Calculated properties

Calculations on a Si atom (in Cl4H3N2Si2; bonded to 3 Cl and Si) of the adsorbed product of the step N-Si(SiCl3)Cl2* + N2H4 → N-Si(SiCl3)Cl(NHNH2)* + HCl (earlier: Si2Cl6 binds at N-H and loses Cl as HCl; SiCl3 = trichlorosilyl) on β-Si3N4 (0001) facet functionalized with NH2 at 6.0/nm² and NH at 6.0/nm² (θ = 0.67 nm⁻²) with PBEsol ΔSCF on r2SCAN+rVV10 geometries (remark: not checked against measurements; the product may have lower forms) yield a Si 2p3/2 core-electron binding energy shift (ΔCEBE) relative to Si bound to 3 Cl and Si in an isolated Si2Cl6 molecule of -1.95 eV.

Calculations on an ordered monolayer of the phosphonic acid C6H7O3P (R-PO(OH)2 → RPO3* + H2, R = phenyl) on pristine Au(111) (molecules packed at 4.58 per nm², 2 to a cell) with rev-vdW-DF2 (remark: this kind of calculation missed its lab check; without the herringbone reconstruction) yield a monolayer thickness d between the uppermost atoms of the uncoated substrate and of the molecules, neglecting H of 7.1 Å.

With r2SCAN+rVV10, we obtain for the band of the Si-O stretch of OH bonded to Si (mixed with the motion of the slab's own bonds; 2 modes per cell) at the reacting site before the step O-HfI3* + H → O-HfI2* + HI (earlier: HfI4 binds at O-H and loses I as HI) on (101)-oriented alpha-cristobalite SiO2 with 4.9 Q3 Si-OH surface sites per nm² (1.6 nm² surface cell) (remark: such values missed their lab check in r2SCAN+rVV10) a harmonic wavenumber of the lowest mode in the band of 931 1/cm, a highest harmonic frequency in the band of 959 1/cm, a harmonic IR band position for out-of-plane polarization of 948 1/cm and a harmonic vibrational wavenumber for polarisation in the surface plane of 956 1/cm.

Calculations on the reaction Co(tmeda)Cl2* + B* → Co(tmeda)Cl* + BCl* on Co(0001) (tmeda: tetramethylethylenediamine) with optB88-vdW//rev-vdW-DF2 (remark: the same calculation in rev-vdW-DF2 missed its lab check; a bond is so stretched that an adsorbate may be little more than its pieces; the path may not begin at the reactant's pose; only an estimate, as no saddle converged; further bonds break past the saddle) yield a reaction barrier referenced to the separately adsorbed reactants of 0.98 eV.

With PBEsol ΔSCF on r2SCAN+rVV10 geometries, we obtain for an O atom (in O2; bonded to O, and to Si of the surface) of reacted O3 (split into O2 (on Si) and H2NO (with NH2 from the slab, with no bond to the surface)) on a-Si2N2O carrying 1.7 NH2, 3.4 OH and 3.4 NH groups per square nanometre (θ = 0.85 nm⁻²) (remark: its lab check passed, but had no case like this; one small patch, and a learned potential made the glass; the surface is metastable, as it has a lower form; other products may be lower) an O 1s core ionization energy (relative to the vacuum level of the surface with no adsorbate, calibrated using one experimental peak) of 538.17 eV and an EB(O 1s) − EB(substrate O 1s) of 1.82 eV.

With GGA-PBEsol, we obtain for the band of the C-H stretch of CH3 bonded to In and Mo (the lower in wavenumber of 2 such; one mode per cell) at the reacting site after the step InMe3 → InMe2* + Me* on bare Mo(110) (1.1 nm² cell) (remark: not checked against measurements; the product may have lower forms) an infrared intensity per cell for polarization perpendicular to the surface of 1.8 km/mol.

Calculations on an In atom (bonded to 6 O at 2.10 to 2.28 Å) in amorphous In-Ga-Zn-O (In:Ga:Zn = 10:1:1) (no defects, quench #6) with HSE06 on r2SCAN geometries (remark: such values missed their lab check, which had only other elements; a learned potential made the glass; the sign means little, as η is near 1) yield a QCC C_Q for In-115 of -188 MHz.

Calculations on Cu_Zn-S_O in B4 ZnO (charge +1, spin 1, about Cs symmetry, nucleus: Zn with 3 O at 1.94 to 1.95 Å and 1 S at 2.29 Å, 3.72 Å from the atom with the most spin, mean of 2 alike) with r2SCAN on HSE06 geometries (remark: another electronic state than HSE06's) yield a zinc-67 nuclear quadrupole coupling constant (NQCC) of 16.5 MHz and a spin-up minus spin-down electron count in the atom's Voronoi cell of 0.011 electrons.

With HSE, we obtain for a Mo_i center in antimonselite (Sb2Se3) a distance between Mo and its nearest neighbor Se in the +6 charge state of 2.29 Å, a distance between Mo and its nearest neighbor Se in the +5 charge state of 2.28 Å, a distance between Mo and its nearest neighbor Se in the +3 charge state of 2.56 Å, a distance between Mo and its nearest neighbor Se in the -2 charge state of 2.55 Å, a distance between Mo and its nearest neighbor Se in the -3 charge state of 2.58 Å and a distance between Mo and its nearest neighbor Se in the -4 charge state of 2.61 Å.

With HSE06 on r2SCAN geometries, we obtain for the 12 In atoms in amorphous In-Ga-Zn oxide (In:Ga:Zn = 1:1:4) (defect-free, quenched sample 5) (remark: such values missed their lab check, which had only other elements; a learned potential made the glass) a ¹¹⁵In C_Q magnitude averaged over all sites of 183 MHz, a mean absolute ¹¹⁵In quadrupolar coupling constant C_Q over the 8 sites coordinated by 5 O atoms of 187 MHz and a mean absolute ¹¹⁵In quadrupolar coupling constant C_Q over the 3 sites coordinated by 6 O atoms of 167 MHz.

With r2SCAN with HSE06 band edges, we obtain for interstitial Fe in MgAl2O4 spinel (space group Fd-3m) (remark: a lower state may be missing; such peaks were too low in GaN) a PL peak position for radiative hole capture by the +1 charge state of 3.58 eV.

Calculations on substitutional N on the O site in the TiN(001)/m-HfO2(010)/TiN(001) MIM stack, O-rich by 7.5 per nm² (in m-HfO2, 4.5 Å from the outermost atomic plane of the electrode at interface 1, coordinated by 3 Hf, 9.4×10¹³ cm⁻²) with r²SCAN (remark: one site in one model; not checked against measurements) yield a formation energy with the electron reservoir at the electrode Fermi level and N2 and O2 molecules as the atomic reservoirs of 4.23 eV.

With r2SCAN on HSE06 geometries, we obtain for La_Al-O_i in α-Al2O3 (space group R-3c, rhombohedral) (charge -1, spin 1/2, about C1 symmetry, nucleus: O with 3 Al at 1.80 to 1.99 Å and 1 O at 1.87 Å, part of the defect, 1.87 Å from the atom with the most spin) (remark: this charge is never the stable one; in a test radical the isotropic part was over 25% off the all-electron value) a ¹⁷O isotropic hyperfine coupling constant of -87.7 MHz and an anisotropic ¹⁷O hyperfine coupling constant b (A∥ = a + 2b) of -76.8 MHz.

Calculations on an O atom (bonded to 2 Ga and 1 Zn; 3.11 Å from the defect) at an O vacancy holding two H (charge +2; as one H on metal and a hydroxyl; the missing O was bonded to 2 In and 2 Zn; nearest metals In at 2.1 Å, In at 2.2 Å, Zn at 2.6 Å, Zn at 3.1 Å and Zn at 3.2 Å) in amorphous In-Ga-Zn-O (In:Ga:Zn = 2:1:3) with LAK on r2SCAN geometries (remark: such values missed their lab check; a learned potential made the glass) yield a ¹⁷O quadrupolar coupling constant C_Q of 4.65 MHz.

Calculations on the reaction Mo(N(CH3)2)4* → Mo(N(CH3)2)3* + N(CH3)2* on Si-terminated tetragonal MoSi2(112) precovered with 3.6 N(CH3)2 per nm² (supercell area of 1.65 nm²) with RPBE//rev-vdW-DF2 yield an ETS relative to the gas-phase reactant of 3.47 eV.

With rev-vdW-DF2//r2SCAN+rVV10, we obtain for the etch step (*Ge)2(*GeH)GeH + N2O(g) → (*Ge)2GeH-O-*GeH + N2(g) (N2O inserting O into the Ge-Ge dimer bond) on (100) germanium with a 2×1 dimer reconstruction and every dimer atom singly H-terminated (cell area 1.28 nm²) (remark: r2SCAN+rVV10 missed its lab check on barriers; a lower path may exist) an activation energy Ea with respect to the adsorbed reactant state of 1.40 eV, an ETS (relative to separated reactants) of 1.26 eV, a reverse barrier from the adsorbed products of 4.01 eV and an overall activation energy (maximum energy rise from any state to any later state, desorption included) of 1.40 eV.

Calculations on the reaction Ir(MeCp)(cod)* → Ir(cod)* + (MeCp)* on Ir(100) (cod: 1,5-cyclooctadiene) with r2SCAN+rVV10//rev-vdW-DF2 (remark: the same calculation in rev-vdW-DF2 missed its lab check; the path may rise further; only an estimate, as no saddle converged) yield an intrinsic activation energy of the surface step, from the adsorbed reactant of 0.11 eV and an ETS relative to the gas-phase reactant of -2.00 eV.

With PBEsol ΔSCF on r2SCAN+rVV10 geometries, we obtain for a surface N atom (bonded to 3 Ga, and to Al of the adsorbate; 0.1 Å above the adsorbate-free surface's top heavy atom; one of 2 alike) beside reacted AlEt3 (split into C2H5Al (on Ga and N) and 2 × C2H5 (on Ga)) on bare GaN(10-10) surface (θ = 1.01 nm⁻²) (remark: its lab check passed, but had no case like this; other products may be lower) a N 1s core ionization energy (relative to the vacuum level of the surface with no adsorbate, calibrated using one experimental peak) of 401.84 eV and an EB(N 1s) − EB(substrate N 1s) of -0.24 eV.

Calculations on an interstitial vanadium atom in zincblende SiGe (an ordered alloy, charge 0, spin 1/2, about C3v symmetry, nucleus: Si with 4 Ge at 2.40 Å, 9.93 Å from the atom with the most spin, mean of 3 alike) with DD-PBE0 on HSE06 geometries (remark: the ground state is unsure) yield a spin-up minus spin-down electron count in the atom's Voronoi cell of 0.000 electrons.

Calculations on WSi2 (C11b), (103)[010] symmetric tilt GB, W on Si site (antisite atoms at a planar density of 1 per 1.00 nm²) with r²SCAN (remark: not checked against measurements) yield a minimum segregation energy over all sites, relative to a substitutional site in bulk WSi2 (negative if bound) of -1.80 eV.

With r2SCAN-D4//ωB97X-D3(BJ), we obtain for an intermediate of the gas-phase ligand exchange Co(Me-amd)2 + BH3 → CoH(Me-amd) + BH2N(C(CH3)(NCH3))(CH3) (quartet, with both the old and the new bonds; Me-amd: N,N'-dimethylacetamidinate) (remark: not checked against measurements) a 298 K enthalpy referenced to the isolated reactants of -245.2 kJ/mol.

Calculations on the breaking of the Zr-O bond in a cluster model of ZrO2, Zr(OH)3-OZr(OH)3, on reaction with H3PO4 in the aqueous phase (2 additional explicit water molecules, 1 M etchant, pathway in which the metal first binds the incoming group) with r2SCAN-D4/SMD//B3LYP-D4 (remark: this method missed its lab check; another path, with a much lower barrier, may be taken instead; the metal has fewer neighbors than in many solids, so may react far more easily than its film; the metal may hold too few waters; ωB97M-V's barriers on metals are below measured ones; forms with a further bridge, which can be much lower, were left out) yield a ΔG‡ at 25 °C (maximum rise in G from the reactants or any prior minimum) of 43.7 kJ/mol and a log10 of the per-bond transition state theory rate in s⁻¹ at 25 °C in 1 M etchant of 5.1.

Calculations on a 5-layer stack of MoSe2 in AbA BcB AbA BcB CaC stacking (registry given bottom first, anions in caps) with HSE06 on r2SCAN+rVV10 geometries (remark: not checked against measurements) yield a VBM at Γ relative to the vacuum level above of -5.486 eV, a VBM weight on layer 1 from the bottom of 4 %, a VBM weight on layer 2 from the bottom of 21 %, a VBM weight on layer 3 from the bottom of 33 %, a VBM weight on layer 4 from the bottom of 32 % and a VBM weight on layer 5 from the bottom of 10 %.

With GGA-PBEsol, we obtain for an isolated nickel adatom on a two-layer pseudomorphic nickel film on the (0001) surface of ruthenium (remark: not checked against measurements; it's partly embedded in the top layer; the added element's arrangement is assumed) a hopping barrier along the easiest diffusion direction of 0.293 eV and an exchange diffusion barrier with a surface atom of 0.101 eV.